DFT results

- chromium osmium oxide (Cr2Os3O10) [P42/mnm, No. 136]: r2SCAN+U theoretical density 8.80 g/cc, DOS at the Fermi level 0.20 per eV per atom
- ScC2O4Br3 [C2/m, No. 12]: r2SCAN theoretical density 2.66 g/cc, ΔE vs. competing phases 68 meV per atom, cohesive energy (E_coh) 5.00 eV atom⁻¹